Calculated properties

When an In atom (bonded to 6 O at 2.07 to 2.41 Å) in amorphous InGaO_x (In/Ga = 3/1) (no defects, quench #8) is calculated with HSE06 on r2SCAN geometries (remark: such values missed their lab check, which had only other elements; a learned potential made the glass; the sign means little, as η is near 1), the quadrupole coupling C_Q of ¹¹⁵In is -151 MHz.
When an In atom (bonded to 5 O at 2.11 to 2.30 Å) in amorphous In-Zn oxide (In:Zn = 2:1) (defect-free, quenched sample 3) is calculated with HSE06 on r2SCAN geometries (remark: such values missed their lab check, which had only other elements; a learned potential made the glass), the quadrupole coupling C_Q of ¹¹⁵In is -72 MHz.
We ran HSE06 on r2SCAN geometries on an In atom (bonded to 5 O and 1 H; to 5 O without the defect; 2.01 Å from the defect) at interstitial H (charge -1; as H on metal; nearest metals Zn at 1.6 Å, Zn at 1.9 Å, In at 2.0 Å, Zn at 2.2 Å and In at 3.4 Å) in amorphous InGaZnO_x (In/Ga/Zn molar ratio 5/1/6) (remark: such values missed their lab check, which had only other elements; a learned potential made the glass; usually not the lowest form at this charge) and found that its quadrupole coupling C_Q of ¹¹⁵In is 185 MHz.
When an In atom (bonded to 5 O and 1 H; to 6 O without the defect; 2.17 Å from the defect) at an O vacancy holding one H (charge +1; as H on metal; the missing O was bonded to 2 In and 1 Ga; nearest metals Ga at 1.9 Å, In at 2.1 Å, In at 2.2 Å, In at 3.4 Å and In at 3.6 Å) in amorphous InGaO_x (In/Ga = 2/1) is calculated with r2SCAN (remark: such values missed their lab check, which had only other elements; a learned potential made the glass), the quadrupole coupling C_Q of ¹¹⁵In is -321 MHz and the field-gradient asymmetry η is 0.34.
We ran HSE06 on r2SCAN geometries on an In atom (bonded to 5 O; 3.12 Å from the defect) at interstitial H (charge -1; as H on metal; nearest metals Zn at 1.9 Å, Ga at 2.0 Å, In at 2.1 Å, In at 3.1 Å and In at 3.1 Å) in amorphous In-Ga-Zn oxide (In:Ga:Zn = 10:1:1) (remark: such values missed their lab check, which had only other elements; a learned potential made the glass; usually not the lowest form at this charge) and found that its quadrupole coupling C_Q of ¹¹⁵In is 300 MHz.
When an In atom (neighbours O at 2.03, 2.12, 2.12, 2.25 and 2.31 Å; nearest metal Ga at 2.99 Å; 2.46 Å from the defect) at an O vacancy (charge +2; the missing O was bonded to 3 In and 1 Ga; nearest metals In at 2.4 Å, In at 2.5 Å, In at 2.5 Å, Ga at 2.5 Å and Ga at 3.2 Å) in amorphous InGaZnO_x (In/Ga/Zn molar ratio 1/4/1) is calculated with LAK on r2SCAN geometries (remark: such values missed their lab check, which had only other elements; a learned potential made the glass; includes a lasting rearrangement of the glass), the quadrupole coupling C_Q of ¹¹⁵In is 269 MHz and the field-gradient asymmetry η is 0.38.
We ran r2SCAN on an In atom (bonded to 5 O at 2.02 to 2.54 Å) in amorphous In-Ga oxide (In:Ga = 1:1) (defect-free, quenched sample 5) (remark: such values missed their lab check, which had only other elements; a learned potential made the glass) and found that its quadrupole coupling C_Q of ¹¹⁵In is -292 MHz and its field-gradient asymmetry η is 0.88.
When an In atom (bonded to 6 O at 2.09 to 2.54 Å) (the lower in coupling of 2 such) in a-In2O3 (no defects, quench #5) is calculated with HSE06 on r2SCAN geometries (remark: such values missed their lab check, which had only other elements; a learned potential made the glass), the quadrupole coupling C_Q of ¹¹⁵In is 174 MHz.
We ran r2SCAN on an In atom (bonded to 6 O; 3.50 Å from the defect) at an O vacancy (charge +2; the missing O was bonded to 3 In and 1 Zn; nearest metals In at 2.2 Å, In at 2.3 Å, Zn at 2.7 Å, In at 2.7 Å and In at 3.4 Å) in amorphous InZnO_x (In/Zn = 5/1) (remark: such values missed their lab check, which had only other elements; a learned potential made the glass) and found that its quadrupole coupling C_Q of ¹¹⁵In is -81 MHz and its field-gradient asymmetry η is 0.89.
We ran HSE06 on r2SCAN geometries on an In atom (bonded to 6 O at 2.09 to 2.28 Å) in amorphous InGaZnO_x (In/Ga/Zn molar ratio 3/2/1) (no defects, quench #8) (remark: such values missed their lab check, which had only other elements; a learned potential made the glass) and found that its quadrupole coupling C_Q of ¹¹⁵In is -204 MHz.
We ran HSE06 on r2SCAN geometries on an In atom (bonded to 5 O and 1 H; to 6 O without the defect; 2.08 Å from the defect) at an O vacancy holding one H (charge +1; as H on metal; the missing O was bonded to 2 In, 1 Ga and 1 Zn; nearest metals Ga at 1.6 Å, Zn at 2.1 Å, In at 2.4 Å, In at 2.5 Å and Ga at 3.2 Å) in amorphous In-Ga-Zn oxide (In:Ga:Zn = 4:1:1) (remark: such values missed their lab check, which had only other elements; a learned potential made the glass) and found that its quadrupole coupling C_Q of ¹¹⁵In is -166 MHz.
We ran HSE06 on r2SCAN geometries on an In atom (bonded to 6 O at 2.09 to 2.61 Å) in amorphous InGaZnO_x (In/Ga/Zn molar ratio 2/3/1) (no defects, quench #7) (remark: such values missed their lab check, which had only other elements; a learned potential made the glass) and found that its quadrupole coupling C_Q of ¹¹⁵In is 181 MHz.
When an In atom (bonded to 6 O; 3.24 Å from the defect) at interstitial H (charge -1; as H on metal; nearest metals Zn at 1.6 Å, In at 1.9 Å, Zn at 2.2 Å, In at 3.2 Å and In at 3.2 Å) in amorphous InZnO_x (In/Zn = 1/1) is calculated with LAK on r2SCAN geometries (remark: such values missed their lab check, which had only other elements; a learned potential made the glass; usually not the lowest form at this charge), the quadrupole coupling C_Q of ¹¹⁵In is 171 MHz.
We ran LAK on r2SCAN geometries on an In atom (bonded to 5 O; to 6 O without the defect; 2.99 Å from the defect) at interstitial H (charge -1; as a hydroxyl; nearest metals Zn at 2.3 Å, In at 2.5 Å, Zn at 2.5 Å, In at 2.7 Å and In at 3.0 Å) in amorphous InGaZnO_x (In/Ga/Zn molar ratio 3/1/1) (remark: such values missed their lab check, which had only other elements; a learned potential made the glass; metals trap two of the electrons, and in HSE06 such forms are almost never as stable as charge +1) and found that its quadrupole coupling C_Q of ¹¹⁵In is 186 MHz.
When an In atom (bonded to 5 O and 1 H; to 6 O without the defect; 1.93 Å from the defect) at an O vacancy holding two H (charge 0; as two H on metals; the missing O was bonded to 3 In; nearest metals In at 1.9 Å, In at 2.1 Å, In at 2.3 Å, In at 3.1 Å and Ga at 3.4 Å) in amorphous In-Ga-Zn oxide (In:Ga:Zn = 2:1:1) is calculated with LAK on r2SCAN geometries (remark: such values missed their lab check, which had only other elements; a learned potential made the glass), the quadrupole coupling C_Q of ¹¹⁵In is -101 MHz.
We ran HSE06 on r2SCAN geometries on an In atom (bonded to 5 O at 2.03 to 2.53 Å) in amorphous In-Ga-Zn oxide (In:Ga:Zn = 2:1:2) (defect-free, quenched sample 7) (remark: such values missed their lab check, which had only other elements; a learned potential made the glass) and found that its quadrupole coupling C_Q of ¹¹⁵In is -210 MHz.
We ran r2SCAN on an In atom (bonded to 5 O at 2.06 to 2.37 Å) in amorphous InGaZnO_x (In/Ga/Zn molar ratio 2/1/3) (no defects, quench #3) (remark: such values missed their lab check, which had only other elements; a learned potential made the glass) and found that its quadrupole coupling C_Q of ¹¹⁵In is 195 MHz and its field-gradient asymmetry η is 0.40.
We ran LAK on r2SCAN geometries on an In atom (bonded to 5 O; to 6 O without the defect; 2.36 Å from the defect) at an O vacancy (charge +2; the missing O was bonded to 2 In and 2 Zn; nearest metals In at 2.4 Å, In at 2.4 Å, Zn at 2.5 Å, Zn at 2.5 Å and Zn at 2.8 Å) in amorphous InZnO_x (In/Zn = 1/2) (remark: such values missed their lab check, which had only other elements; a learned potential made the glass; includes a lasting rearrangement of the glass) and found that its quadrupole coupling C_Q of ¹¹⁵In is -219 MHz.